First-principles data

According to PBEsol, AgPt6Fe (No. 123) has a net moment of 0.54 μB per atom.
According to HSE06, Ga2AuRh4Fe (No. 123) has a net moment of 0.67 μB per atom.
According to PBEsol+SOC, PtCoFe (No. 194) (at 3 gigapascals) has a net moment of 1.60 μB per atom.
At the HSE06 level, Ni5Zn (No. 65) (same cell size and shape as MgNi5) shows a net moment of 0.60 μB per atom.